First-principles data

Crystal & Space group & Case & Functional & Remark & Result \\
\hline
BaY3(BO3)4 & R32 & - & DFT (r2SCAN) & without LO-TO splitting & maximum zone-center phonon frequency (no LO-TO splitting) 1263 cm^-1 \\
MoZnBa$_2$N$_4$ & #59 & - & DFT (r2SCAN) & - & slope of ω(P) for the highest-energy phonon 5.3 cm-1/GPa; mode Grüneisen parameter of the highest-frequency phonon 0.53; min. Grüneisen γ (modes ≥ 50 cm-1) -0.12; bulk modulus (K) 91 GPa \\
iridium disulfide & #62 & - & HSE06 + SOC & - & σ/τ (undoped, 600 K) 0.00020 ×10¹⁸ per Ω m s; σ/τ (undoped, 900 K) 0.012 ×10¹⁸ per Ω m s \\
Ag2SnSiS4 & Pmn21 & electrons & HSE06 + SOC & - & thermoelectric power at 900 K and a carrier density of 1e+18 cm⁻³ -684 μV K⁻¹; thermoelectric power at 900 K and a carrier density of 1e+19 cm⁻³ -486 μV K⁻¹; thermoelectric power at 900 K and a carrier density of 1e+20 cm⁻³ -291 μV K⁻¹; thermoelectric power at 900 K and a carrier density of 1e+21 cm⁻³ -121 μV K⁻¹ \\